* alpha-Al₂O₃, point defect Ruᵢ, charge +3, spin 1/2, about C1 symmetry, nucleus: Al with 6 O at 1.85 to 1.92 Å and 1 Ru at 2.26 Å, part of the defect, 2.26 Å from the atom with the most spin: DD-PBE0 on HSE06 geometries (remark: the isotropic part lacks core polarization) isotropic hyperfine parameter a for ²⁷Al -7.38 MHz, axial part b of the aluminum-27 hyperfine interaction (A∥ = A_iso + 2b) 1.00 MHz
* wurtzite AlN (P63mc), Ag on Al's site, charge -1, spin 1/2, about C3v symmetry, nucleus: Al with 4 N at 1.84 to 1.91 Å, 4.97 Å from the atom with the most spin, mean of 3 alike: r2SCAN on HSE06 geometries (remark: the isotropic part lacks core polarization) isotropic hyperfine parameter a for ²⁷Al 1.84 MHz, axial part b of the aluminum-27 hyperfine interaction (A∥ = A_iso + 2b) 0.89 MHz